{"compound": "PbYCuSe2S", "space_group": "Cmcm, no. 63", "method": "r2SCAN", "average Bader charge of Pb [e]": 1.11, "average Bader charge of Y [e]": 1.95, "average Bader charge of Cu [e]": 0.34, "average Bader charge of Se [e]": -1.10, "average Bader charge of S [e]": -1.20}
{"compound": "Sc3GeN", "space_group": "P4/mbm, no. 127", "method": "r2SCAN", "average Bader charge of Sc [e]": 1.48, "average Bader charge of Ge [e]": -2.39, "average Bader charge of N [e]": -2.06}
{"compound": "GaTiSe3", "space_group": "P2_1/m, no. 11", "method": "r2SCAN+rVV10", "average Bader charge of Ga [e]": 1.07, "average Bader charge of Ti [e]": 1.59, "average Bader charge of Se [e]": -0.89}
{"compound": "La3Ga2Si4", "space_group": "C2/m, no. 12", "method": "r2SCAN", "average Bader charge of La [e]": 1.39, "average Bader charge of Ga [e]": -0.51, "average Bader charge of Si [e]": -0.79}